Simulation summary

With LDA (SIESTA, on a learned potential's structure, single-ζ), we obtain for the copper Σ11(113) boundary hosting sulfur in interstitial void no. 1 a specific resistance of 1.058 fΩ m².

With LDA (SIESTA, unrelaxed, minimal basis), we obtain for a (10-13) grain boundary in Ru a specific resistance of 0.2384 fΩ m².

With r2SCAN (our DFT code, on a learned potential's structure), we obtain for the Mo Σ13(320) GB with segregated S (interstitial site 1 and the tight substitutional site) and a host vacancy (loose site) a specific resistance of 1.080 fΩ m².

Calculations on the Mo Σ9(221) grain boundary (structure 2) with LDA (SIESTA, unrelaxed, minimal basis) yield a specific resistance of 0.5488 fΩ m².

Calculations on the Ru grain boundary on (10-15) with interstitial hole 1 occupied by O with LDA (CP2K, unrelaxed, basis: double-ζ polarised) yield a specific resistance of 0.6782 fΩ m².

Calculations on the C-doped Σ7(0001) Ru twist boundary (interstitial position 2) with LDA (SIESTA, unrelaxed, minimal basis) yield a specific resistance of 0.4714 fΩ m².

Calculations on the Ru (10-12) grain boundary with substitutional S at both the loose and tight sites in a 2-fold supercell with r2SCAN (our DFT code, on a learned potential's structure) yield a specific resistance of 0.898 fΩ m².

Calculations on the Cu Σ11(332) grain boundary with LDA (CP2K, unrelaxed, minimal basis) yield a specific resistance of 0.1848 fΩ m².